When a surface Zn atom (bonded to 4 O; 1.3 Å below the adsorbate-free surface's top heavy atom) beside the adsorbed product of the step OH* + N2H4 → NHNH2* + H2O on hydroxylated wurtzite ZnO(0001) surface with 5.6 OH per nm² in bridge sites (surface coverage 0.92 nm⁻²) is calculated with PBEsol ΔSCF on r²SCAN+rVV10 geometries (remark: the slab has an unscreened polarization field; the slab's own field lowers the top's lines by roughly 0.2 eV against the substrate's; its calibration, in a metal, may not carry over; the product may have lower forms), the Zn 2p3/2 binding energy (referenced to the vacuum level of the adsorbate-free surface, calibrated to one measured line) is 1024.70 eV.